## YAG (Y3Al5O12) in #230, Li in an interstitial position
r2SCAN results
remark: a lower state may be missing
number of unpaired electrons per defect of charge +1: 0.0
number of unpaired electrons per defect of charge 0: 1

## rutile GeO2 in P42/mnm, interstitial Cu
r2SCAN results
remark: the spin is unsure; a lower state may be missing
number of unpaired electrons per defect of charge +3: 0.0
number of unpaired electrons per defect of charge +2: 1
number of unpaired electrons per defect of charge +1: 0.0
Cu site-projected magnetic moment inside the PAW augmentation sphere, defect charge +2: 0.62 Bohr magnetons